Formula; Space group; System; Functional; Remark; Result
MgRh₂BiO₆; R3; neutral O monovacancy (3-fold site), 40-atom cell, from the pure elements; PBEsol; -; formation enthalpy 3.15 eV
Fe2Pt2Ni5; C2/m; (100) surface, 12.0 Å film; r2SCAN+rVV10; -; work function Φ 4.85 eV
RhCu₇; Fm-3m; neutral Cu monovacancy (next to 10 Cu and 2 Rh), 32-atom cell, Rh-rich; SOGGA; -; formation enthalpy 1.66 eV
Sc₃Cu₂Al; P4/mmm; neutral Al on the Cu site, 24-atom cell, from the pure elements; HSE06; doubtful: it includes the strain energy of another functional's geometry; formation enthalpy -0.28 eV
Y₃Mn₃S₈; R-3m; -; PBEsol+DMFT; not the ground state; "maximum PM-phase persistent d-shell moment 4.456 μB; maximum instantaneous local moment of a d shell 4.508 μB"
W₃ReS₂Se₆; Pm; neutral Se monovacancy (site 5 of 6), 24-atom cell, from the pure elements; PET-OMAD-S (machine-learned potential); doubtful: it includes the strain energy of another functional's geometry; formation enthalpy 2.21 eV
MnFe₂Ni; P3m1; (11-20)-oriented surface, 4.9 Å film; MACE-MPA-0 (machine-learned potential); -; specific surface energy 2.40 J/m²
Sr₄Sb₂N; I4/mmm; (100)-oriented surface, 12.6 Å film; SCAN+rVV10; -; DOS within ~0.2 eV of EF 0.734 states/eV per atom
Y₅Ag₂In; I4/mcm; Hg substituting for In, 1 in 4; vdW-DF-cx; doubtful: it includes the strain energy of another functional's geometry; energy of substitution 0.12 eV
SrSb2; P21/m; (010) surface, 13.0 Å film; HSE06; -; DOS within ~0.2 eV of EF 0.266 states/eV per atom
CsTbS₂; R-3m; -; r2SCAN; -; net magnetization 1.50 μB/atom
BaGaSbF; P4/nmm; neutral N in an interstitial position, 32-atom cell; HSE06; doubtful; DOS within ~0.4 eV of EF 0.141 states/eV per atom
YNi₂Ga; P6₃/mmc; neutral Ni on the Y site, 32-atom cell; r2SCAN+rVV10; -; DOS within ~0.4 eV of EF 0.633 states/eV per atom
WAu₅Zn₂; Fmmm; -; PBEsol; -; DOS within ~0.4 eV of EF 0.462 states/eV per atom
Al₅InP₂As₃Sb; Pmm2; -; HSE06; -; calculated band-gap energy 1.47 eV
MgSc₂SnO₆; P-3m1; (10-10)-oriented surface, 11.6 Å film; BLYP; doubtful: it includes the strain energy of another functional's geometry; specific surface energy 0.46 J/m²